Computed values

With r2SCAN, we obtain for Pt-for-Ru substitution in amorphous Ru50Ti50 (mean over sites) (remark: a learned potential made the glass) an atoms-in-molecules (AIM) charge on Pt of -1.55 e, a Bader atomic volume of Pt of 21.8 Å^3, a μ(Pt) of 0 μ_B and a separation of the platinum atom from its closest neighbor of 2.56 angstrom.

Calculations on Pt on the N site (Pt(N)) in tetragonal Ta4N3 in I4/mmm, no. 139 (vacancy-ordered rock-salt structure, the lowest of the inequivalent sites) with r2SCAN yield a partial charge on platinum from Bader analysis of -1.74 e, a Pt magnetic moment of 0 μ_B, a relaxation volume ΔV_rel of 17.5 Å^3, a shortest platinum-tantalum distance of 2.43 angstrom and a shortest platinum-nitrogen distance of 3.10 angstrom.

With r2SCAN, we obtain for Pt interstitial migration in hexagonal tantalum nitride (TaN) in P-62m, no. 189 a Bader charge of Pt in the lowest-energy configuration of -1.21 e, a μ(Pt) in the lowest-energy state of 0 μ_B, a ΔV_rel (ground state) of 22.0 Å^3, a closest Pt-N contact in the lowest-energy structure of 2.15 angstrom and a closest Pt-Ta contact in the lowest-energy structure of 2.35 angstrom.